Compound  Symmetry  System  Functional  Remark  Result
bare cubic TaN(100), distorted  -  Si atom (in ClH2Si; bonded to 2 H and Cl, and to Ta of the surface) of reacted SiH2Cl2 (split into ClH2Si (on Ta) and Cl (on Ta)), coverage 0.65 per nm²  PBEsol ΔSCF on r2SCAN+rVV10 geometries  its lab check passed, but had no case like this; the thin slab distorts; the surface is metastable, as it has a lower form; the slab is probably too thin, so it may be 0.4 eV off; other products may be lower  core-level Si 2p3/2 binding energy (from the Fermi level, calibrated to one measured line) 100.48 eV
gas-phase ion-pair formation e⁻ + Me2SO → CH3SO⁻ + CH3⁺ + e⁻  -  parent molecule: dimethyl sulfoxide  CCSD(T)//ωB97X-D3(BJ)  not checked against measurements  thermochemical threshold energy at 0 K 11.02 eV
NbNiP2  Pnma  r2SCAN structure, axes b < a < c  hybrid DFT (HSE06)  -  ballistic conductance per area (across the (001) plane) 0.245 ×10¹⁵ S/m²; ballistic conductance per area (across the (100) plane) 0.301 ×10¹⁵ S/m²; ballistic conductance per area (across the (010) plane) 0.266 ×10¹⁵ S/m²; ballistic conductance per area (across the (110) plane) 0.287 ×10¹⁵ S/m²; ballistic conductance per area (across the (101) plane) 0.305 ×10¹⁵ S/m²; ballistic conductance per area (across the (011) plane) 0.265 ×10¹⁵ S/m²
C-segregated Rh(111)/TiN(001) coincidence interface  -  one solute atom per 1.00 nm², matched at 16:11 surface cells, rotated by 4.3°, TiN strained by 2.4% and -0.8%  DFT (r2SCAN)  not checked against measurements; an idealized interface, with no sites tried inside the TiN; the host has moments that may be an artifact  free-surface segregation energy from an interstitial site in bulk Rh (negative if bound) (solute on the Rh fracture surface) -0.79 eV
the reaction CH3N(CH2)CH3* → CH3N(CH)CH3* + H* on Ir(111)  -  -  optB88-vdW//rev-vdW-DF2  not checked against measurements  reaction energy (each species adsorbed separately) -0.18 eV
α-cristobalite SiO2(101) surface with 4.9 single silanol groups per nm²  -  Hf atom (in C8H21HfN2O2; bonded to O and 2 N, and to 2 O of the surface) of the adsorbed product of the step O-Hf(NEtMe)3* + glycol → O-Hf(NEtMe)2(OCH2CH2OH)* + HNEtMe (earlier: Hf(NEtMe)4 binds at O-H and loses NEtMe as HNEtMe), coverage 0.61 per nm²  r2SCAN+rVV10  the product may have lower forms  bond length Hf-O 1.94 Å; shortest bond length Hf-N 2.01 Å; longest bond length Hf-N 2.11 Å; shortest bond length Hf-O (to the surface) 2.00 Å; longest bond length Hf-O (to the surface) 2.43 Å; height above the adsorbate-free surface's top heavy atom 1.4 Å
β-ZrF4(100) with one added ZrF4 unit  -  reaction Zr* + F* + H(Me2amd)(g) → Zr(Me2amd)* + HF(g) (Me2amd = N,N'-dimethylacetamidinate) at the added Zr atom (originally bonded to 6 F), 1.54 nm² cell  RPBE//r2SCAN+rVV10  not checked against measurements  reaction energy of the ligand's uptake 0.36 eV
amorphous indium zinc oxide with an atomic In:Zn ratio of 2:1  -  O atom (bonded to 2 In and 1 Zn; 3.19 Å from the defect) at an O vacancy holding one H (charge +1; as H on metal; the missing O was bonded to 3 In; nearest metals In at 2.0 Å, In at 2.1 Å, In at 2.8 Å, In at 3.3 Å and In at 3.7 Å)  DFT (r2SCAN)  such values missed their lab check; a learned potential made the glass  quadrupole coupling C_Q of ¹⁷O 5.18 MHz; field-gradient asymmetry η 0.56